Q: What does r²SCAN give for α-quartz O2Si?
A: The dE_g/dP is 91.3 meV/GPa, the calculated dE_g/d ln V is -3.55 eV, the calculated derivative of the smallest direct gap with respect to ln V is -3.02 eV and the K is 38.9 GPa.
When it is measured, the bulk modulus is 36.5 GPa (quartz).

Q: What does r2SCAN+U give for Li2PaPuCl8 [P-1]?
A: The calculated full band gap of the gapped spin channel is 5.26 eV.

Task: estimate the r²SCAN result for monoclinic ClMoO4Sc [C2/m].
Answer: me* (DOS) 2.3 m₀, effective density of states in the conduction band at room temperature 8.9e+19 per cm³, energy distance from the lowest conduction band to the next 0.16 eV, hole effective mass 8.6 m₀, mdh* 11 m₀ and valence-band effective DOS at room temperature 9.3e+20 per cm³

Q: What does r²SCAN give for FePdAl2 [P4/mmm]?
A: The average net Bader charge per Fe atom is -2.04 e, the average net Bader charge per Pd atom is -1.56 e and the average net Bader charge per Al atom is 1.80 e.